Calculated properties

At the RPBE//rev-vdW-DF2 level, an adlayer of atomic I on Al/Cu-terminated θ-CuAl2(101) (1.41 nm² cell) (remark: not checked against measurements) shows a mean formation energy per adsorbate at 0.7 per nm², against I2(g) of -1.40 eV, a mean formation energy per adsorbate at 2.1 per nm², against I2(g) of -1.40 eV, a mean formation energy per adsorbate at 3.6 per nm², against I2(g) of -1.39 eV, a mean formation energy per adsorbate at 4.3 per nm², against I2(g) of -1.38 eV, a mean formation energy per adsorbate at 5.0 per nm², against I2(g) of -1.25 eV and a mean formation energy per adsorbate at 6.4 per nm², against I2(g) of -1.10 eV.
According to optB88-vdW//rev-vdW-DF2, atomic fluorine adsorbed on ZrAl3(110) (D0_23 structure, Al termination) (simulation cell of 1.47 nm² in the surface plane) (remark: not checked against measurements; the surface itself rearranges; lies above a mixture of thinner and denser layers in rev-vdW-DF2) has a mean formation energy per adsorbate at 8.2 per nm², against F2(g) of -4.46 eV, a mean formation energy per adsorbate at 10.2 per nm², against F2(g) of -4.50 eV and a mean formation energy per adsorbate at 12.2 per nm², against F2(g) of -4.56 eV.